| Formula | Space group | Theory | Formation energy [eV/atom] |
|---|---|---|---|
| CsRbIn2I4 | C2, no. 5 | r²SCAN | -1.23 |
| K2PtH4 | I4/mmm | r²SCAN | -0.49 |
| BaSr2O3 | P-3m1, no. 164 | r2SCAN+D3(BJ) | -2.95 |
| Sr2ZnBi2 | Cmc2_1, no. 36 | vdW-DF-cx | -0.71 |